Calculated properties

Formula	Space group	System	Method	Volume [Å³/atom]
MoVTe2Se2	P3m1, #156	+0.5% biaxial strain in the (0001) plane	DFT (LDA)	21.9
ordered Mg0.25Hg0.75S	Pm, #6	-	PET-OMat-S (machine-learned potential)	26.0